Calculated properties

compound	system	theory	remark	result
α-cristobalite SiO2(101) surface with 4.9 single silanols/nm²	etch step (*O)3SiCl + H2O(g) → (*O)2SiCl(OH) + *OH (H2O breaking the Si-O back bond), computational cell spanning 1.63 nm² in the surface plane	r2SCAN+rVV10	this method missed its lab check on barriers; a higher saddle may lie on the way	activation barrier (from the adsorbed state) 1.78 eV
Si dangling bond back-bonded to three N atoms near the interface of Si3N4 on the polar faces of Al0.25Ga0.75N	1.0 Å into the amorphous Si3N4 from interface 2, the N face, (000-1), of Al0.25Ga0.75N against Si3N4, total charge 0, reaction: Si-H + HF → Si-F + H2	r2SCAN+rVV10	one path at one site in one model; not checked against measurements	forward barrier 1.89 eV; reverse barrier 1.74 eV; reaction energy (final less initial state) 0.15 eV
antipolar orthorhombic (Pbca) ZrO2 with Mg on 6.25% of the cation sites and Nb on 12.5% of the cation sites	stress-free, one quasi-random Zr26Nb4Mg2O64 cell	LDA	not checked against measurements	shortest edge of the pseudocubic cell 4.958 Å; middle edge of the pseudocubic cell 5.009 Å; longest edge of the pseudocubic cell 5.183 Å
one H atom on free-standing monolayer h-BN, four-atom hole around one N (that N and its three neighbours removed)	-	RPBE-D3(0) on r2SCAN+rVV10 geometries	barely checked against measurements	binding energy (at its deepest site, against the free atom, positive if bound) 3.98 eV; energy relative to ½ H2 (at its deepest site) -1.70 eV; energy relative to an adatom on the pristine sheet (at its deepest site) -3.94 eV